Computed values

Compound	Space group	Case	Functional	Result
ZnCdSn2P2As2	C2, monoclinic	+1% uniaxial strain along [001]	hybrid DFT (HSE06)	computed VBM–CBM gap 0.87 eV
CdMg2Se3	Immm, orthorhombic	-	optB86b-vdW	formation enthalpy -1.02 eV atom⁻¹